Simulation summary

rev-vdW-DF2 predicts that TaF₅(ads) on Al₃Ta(110) with Al termination and a precoverage of 17.2 Al/nm² (periodic surface cell of 1.4 square nanometres) has a minimum adsorbate–surface Ta–Al distance of 2.89 angstrom, a minimum adsorbate–surface F–Al distance of 1.82 angstrom and a longest intra-adsorbate Ta-F bond length of 2.13 angstrom.
LC-ωPBE-D3(BJ)/SMD//B3LYP-D4 predicts that the aqueous cleavage of the Si-Ge bond of Si(GeH3)(OH)F-GeH3 (a cluster model of SiGe) by OH⁻ (3 further explicit waters, etchant at 1 mol/L, associative path) (remark: this method missed its lab check; ωB97M-V's barriers for Ge and SiGe are far above those from measured etch rates) has an activation free energy at 25 °C (largest rise from the reactants or any earlier minimum) of 41.9 kJ/mol and a base-10 logarithm of the per-bond Eyring rate in s⁻¹ at 25 °C and an etchant concentration of 1 mol L⁻¹ of 5.5.
LAK ΔSCF on r²SCAN geometries predicts that an O atom (neighbours Ga at 1.81 Å (which has 4 O), Ga at 1.87 Å (5 O), Ga at 2.03 Å (6 O); 3.82 Å from the defect) at interstitial H (charge -1; as H on metal; nearest metals Ga at 1.6 Å, Ga at 1.8 Å, Ga at 2.8 Å, Ga at 2.8 Å and Ga at 3.0 Å) in am-Ga₂O₃ (remark: not checked against measurements; a learned potential made the glass; usually not the lowest form at this charge; includes a lasting rearrangement of the glass; without the cell's charged background, about 0.2 eV higher per unit of positive charge) has a ΔBE(O 1s) relative to the O mean in the defect-free film of 0.23 eV.
RPBE ΔSCF on r²SCAN+rVV10 geometries predicts that an N atom (bonded to 2 C and Hf; N-C 1.45 to 1.46 Å, N-Hf 2.06 Å) of intact adsorbed Hf(NEtMe)4 on pristine copper (111) substrate (surface coverage 0.67 nm⁻²) (remark: its lab check passed, but had no case like this; the hole is probably overscreened in this small cell; a charge-transfer final state, so the main line may lie higher) has a binding energy of the N 1s photoemission line (zero at the Fermi level, calibrated using one measured line) of 397.96 eV.
r²SCAN ΔSCF on HSE06 geometries gives an O atom (bonded to 2 Si at 1.62 to 1.69 Å with an angle of 154°; 2.2 Å from the defect's centre; 1.9 Å into the Si from the interface) at a Si vacancy (charge -1; spin moment 1 μB; 2.1 Å into the Si from the interface) in a stack of SiO₂ on Si(001) with 1.5% biaxial tension (remark: atoms' shifts narrowly missed their lab check; one small model of the interface; the mean of any spin-split line; atoms move off their sites) a ΔBE (O 1s, same atom, with defect minus without) of -1.06 eV.
r2SCAN predicts that InAs in F4̄3m (strained along the (100) plane normal, no lateral cell relaxation) has a smallest Christoffel matrix eigenvalue ρv² over all directions at 30% tensile strain of 4.8 GPa.
HSE06 ΔSCF on r²SCAN geometries gives a F–Mg defect pair (F_O–Mg_Al) in rhombohedral LaAlO₃ in R3̄c (charge 0, atom: Mg with 5 O at 1.95 to 1.99 Å and 1 F at 2.02 Å, part of the defect) (remark: such values missed their lab check, which had only other elements; the frozen core may make Mg's shifts 10 to 20% too large) a Mg 2p binding energy minus that of magnesium substituting for aluminum in charge state -1 of 0.49 eV.
PBEsol ΔSCF on r²SCAN+rVV10 geometries gives a surface O atom (bonded to H and Hf, and to In of the adsorbate; accepting an H bond from O; 0.3 Å below the adsorbate-free surface's top heavy atom) beside the adsorbed product of the step O-H* + InMe3 → O-InMe2* + CH4 on hydroxylated monoclinic HfO2(-111), with 2.3 terminal OH, 2.3 bridging OH and 2.3 H2O per nm² (coverage 0.76 per nm²) (remark: its lab check passed, but had no case like this; the product may have lower forms) an O 1s core ionization energy (relative to the vacuum level of the surface with no adsorbate, calibrated using one experimental peak) of 536.39 eV and a ΔBE(O 1s) vs. the substrate peak of 1.51 eV.
LC-ωPBE-D3(BJ)/SMD//B3LYP-D4 with no outer waters and a literature proton hydration energy gives the aqueous equilibrium [Ba(C2H6O7P2)(H2O)7] ⇌ [Ba(C2H5O7P2)(H2O)6]⁻ + H2O + H⁺ (ligand, in any protonation state: 1-hydroxyethane-1,1-diphosphonate) (remark: the same calculation in ωB97M-V/SMD missed its lab check; the method's mean absolute error on like measurements is 4.1 log units) a −log K_a at 25 °C of 9.4.
r²SCAN molecular dynamics predicts that one impact of a neutral 50 eV Ar atom on Cl-exchanged α-quartz SiO₂(0001) (9.7 geminal silanols per nm², 6.3 OH→Cl exchanges per nm²) (along the surface normal, aiming point 0.1 Å from the uppermost Si atom, trajectory missing Cl 2.7 Å above the top by 1.97 Å and H 1.7 Å above the top by 1.32 Å, 0 K slab) (remark: not checked against measurements; a longer run might end differently; one trajectory, not a mean) has a number of ruptured slab bonds left unhealed between the remaining atoms after relaxation of 3 and a post-relaxation number of new bonds between the remaining slab atoms of 3.
HSE06 gives a Se–vacancy defect pair (Se_As–V_Ga) in GaAs (charge -1, spin 1/2, about Cs symmetry, nucleus: Ga with 4 As at 2.43 to 2.47 Å, 2.43 Å from the atom with the most spin, mean of 2 alike) (remark: probably depends on the cell's size; the isotropic part lacks core polarization) a ⁶⁹Ga isotropic hyperfine coupling of -35.2 MHz and a ⁶⁹Ga anisotropic hyperfine parameter b (A∥ = a + 2b) of 1.94 MHz.
PBEsol on HSE06 geometries predicts that interstitial H (charge -1; 7.0 Å into the 4H-SiC from the interface at the C face (000-1) of 4H-SiC; nearest its centre are H at 0.0 Å, Si at 1.8 Å and Si at 1.8 Å) in a stack of SiO2 on the polar faces of 4H-SiC (model 3) (remark: atoms' shifts narrowly missed their lab check; one small model of the interface) has a mean initial-state Si 2p core-electron binding energy shift (ΔCEBE) induced by the defect on 4 atoms lying 1.8 Å from its centre of -0.45 eV, a mean initial-state C 1s core-electron binding energy shift (ΔCEBE) induced by the defect on 6 atoms lying 2.2 Å from its centre of -0.57 eV and a mean initial-state Si 2p core-electron binding energy shift (ΔCEBE) induced by the defect on 6 atoms lying 3.6 Å from its centre of -0.39 eV.
r²SCAN+rVV10 on rescaled rev-vdW-DF2 geometries predicts that In in place of one Al atom in the top plane of the Al-terminated NiAl(100) surface (remark: the same calculation in rev-vdW-DF2 missed its lab check on pure metals; run without spin, though it may be magnetic) has a segregation energy relative to the equivalent site 5.7 Å below the surface (negative if this site is favored) of -1.53 eV.
TASK on r²SCAN geometries gives InAlP₂ (space group P-4m2) in which Si replaces 3.12% of the Al atoms (3.4×10²⁰ cm⁻³) (ordered-alloy model without spin-orbit coupling, periodic arrangement of neutral dopant atoms, undoped bulk r2SCAN cell dimensions) (remark: not checked against measurements) a height of the Fermi level above the conduction band bottom for rigid-band doping of the pure crystal to the same free-electron density of 0.064 eV and a D(E_F) for rigid bands of the pure host at matched electron density of 2.7e+21 per eV per cm³.
RPBE on r²SCAN geometries gives Bi diffusion via vacancies in MoC in P6̄m2 (on the Mo sublattice, in a pair with one Mo vacancy) (remark: not checked against measurements; the host rearranges differently round the pair and the lone vacancy) a solute–vacancy binding energy (positive = attractive) of 1.42 eV.
HSE06 predicts that W on Hf's site in HfZrO4 in Pc (polar orthorhombic phase, Hf and Zr in alternate (001) planes, charge -1, spin 3/2, about C1 symmetry, nucleus: Zr with 7 O at 2.05 to 2.29 Å, 3.42 Å from the atom with the most spin) (remark: hardly checked against measurements for such a metal; the isotropic part lacks core polarization) has a ⁹¹Zr dipolar hyperfine term T (A∥ = a_iso + 2T) of -0.28 MHz.